DFT results

According to r2SCAN meta-GGA, ruthenium palladium nickel silicide (RuPd2NiSi4) (Pm) has a density of states N(E) averaged over approximately EF ± 0.4 eV of 0.253 states/eV per atom.